With r²SCAN+rVV10, we obtain for Al0.75Sc0.25N in the zinc blende structure with As on 4.17% of anion sites (unstressed, disorder represented by a single Al36Sc12N46As2 quasirandom cell) an effective coordination number of aluminum of 3.8, an average bond length of Al of 1.912 Å, an effective coordination number of scandium of 4.0, an average bond length of Sc of 2.082 Å, an effective coordination number of nitrogen of 3.8 and an average bond length of N of 1.938 Å.

Calculations on antipolar orthorhombic (Pbca) HfO2 with Al on 6.25% of the cation sites and Ta on 6.25% of the cation sites (clamped to the polar phase's (001) plane at -2% biaxial strain, in its own lowest orientation, one quasi-random Hf28Al2Ta2O64 cell) with r²SCAN+rVV10 yield an effective coordination number of aluminum of 5.1, an average bond length of Al of 1.954 Å, an effective coordination number of hafnium of 6.8, an average bond length of Hf of 2.132 Å, an effective coordination number of tantalum of 6.7 and an average bond length of Ta of 2.045 Å.